Calculated properties

formula	symmetry	system	method	result
IrGa<sub>3</sub>	P4<sub>2</sub>/mnm	-	DFT (PBEsol)	electronic density of states near the Fermi level (within about 0.4 eV) 0.203 states/eV per atom
D023 ZrAl<sub>3</sub>	-	neutral Al-site vacancy (VAl) (site 3 of 3), 40-atom cell	r2SCAN+D3(BJ)-ATM	electronic density of states near the Fermi level (within about 0.4 eV) 0.279 states/eV per atom
Fe<sub>2</sub>B	I4/mcm	C replacing B (CB), 25% C	DFT (PBE)	electronic density of states near the Fermi level (within about 0.4 eV) 0.764 states/eV per atom; spin polarization P close to the Fermi level -23.98 %; total spin magnetic moment of the cell 15.58 μ_B; largest local spin magnetic moment μ<sub>spin</sub> 2.085 μ_B
KAu<sub>4</sub>Sn<sub>2</sub>	I4/mcm	-	PW91	electronic density of states near the Fermi level (within about 0.4 eV) 0.335 states/eV per atom
SnCuPF	P4/mmm	-	r2SCAN meta-GGA	electronic density of states near the Fermi level (within about 0.4 eV) 0.136 states/eV per atom
Rh<sub>2</sub>CoNiAl<sub>4</sub>	P4/mmm	-	DFT (PBEsol)	electronic density of states near the Fermi level (within about 0.4 eV) 0.471 states/eV per atom; spin polarization P close to the Fermi level 5.05 %; largest local spin magnetic moment μ<sub>spin</sub> 0.203 μ_B
CoPt2Ni	P2/m	-	r2SCAN meta-GGA	electronic density of states near the Fermi level (within about 0.4 eV) 0.841 states/eV per atom; spin polarization P close to the Fermi level -60.74 %; largest local spin magnetic moment μ<sub>spin</sub> 2.177 μ_B
ScTaB<sub>4</sub>	Pmmm	neutral Sc on the Ta site (ScTa), under -1.5% of biaxial strain in the (001) plane ({10-10} on the underlying hexagonal axes), 24-atom cell	DFT (PBE)	electronic density of states near the Fermi level (within about 0.4 eV) 0.149 states/eV per atom
Ag<sub>5</sub>NiSn<sub>2</sub>	Pmm2	-	DFT-LDA	electronic density of states near the Fermi level (within about 0.4 eV) 0.374 states/eV per atom
ScHfSi	P63/mmc	neutral Sc vacancy, 36-atom cell	DFT (PBE)	electronic density of states near the Fermi level (within about 0.4 eV) 0.830 states/eV per atom
Heusler TiCo<sub>2</sub>Sn	Fm-3m	Ni replacing Co (NiCo), 25% Ni	DFT (PBEsol)	electronic density of states near the Fermi level (within about 0.4 eV) 0.734 states/eV per atom; total spin magnetic moment of the cell 2.727 μ_B; largest local spin magnetic moment μ<sub>spin</sub> 1.097 μ_B
Mg<sub>2</sub>LaNi	Cmcm	Pd replacing Ni (PdNi), 25% Pd	DFT (PBEsol)	electronic density of states near the Fermi level (within about 0.4 eV) 0.609 states/eV per atom